Compound	System	Method	Remark	Result
monoclinic ZrO₂, space group P21/c	film constrained in plane to the (111) net of the polar phase, biaxially strained by +3%, in its own energetically favored orientation	GGA-PBEsol	not checked against measurements	shortest pseudocubic lattice parameter 4.981 Å; median of the three pseudocubic lattice parameters 5.148 Å; longest pseudocubic lattice constant 5.355 Å
the first intermediate in the aqueous cleavage of the Si-Ge bond of SiH2F-GeH3 (a cluster model of SiGe) by OH⁻	3 further explicit waters, etchant at 1 mol/L, associative path; at this point: adduct	ωB97M-V/SMD//B3LYP-D4	-	WBI of the Si–Ge bond to the leaving group 0.92; intrinsic atomic orbital (IAO) charge on the Si center 0.96 e; IAO charge q(Ge) of the leaving atom 0.12 e; bond order (Wiberg) of the new Si–O linkage 0.52